Sn<sub>Bi</sub> in Li<sub>2</sub>NbBiO<sub>6</sub> (R3) (1/4 substitution) was studied in DFT (PBEsol), where its ΔE<sub>sub</sub> equals -0.70 eV. Within rev-vdW-DF2, Sn<sub>Ge</sub> in B20 RhGe (1/16 substitution) (remark: doubtful: it includes the strain energy of another functional's geometry) is found to have a ΔE<sub>sub</sub> of 0.21 eV. Sn<sub>Li</sub> (site 1 of 2) in Li<sub>3</sub>Mg<sub>3</sub>Ag<sub>2</sub> (Amm2) (1/12 substitution) was studied in PET-OMat-S (machine-learned potential), where its ΔE<sub>sub</sub> equals -0.47 eV. Within DFT (PBEsol), Zn<sub>Al</sub> (site 1 of 5) in InAl<sub>5</sub>N<sub>6</sub> (P3m1) (1/20 substitution) is found to have a ΔE<sub>sub</sub> of 4.22 eV.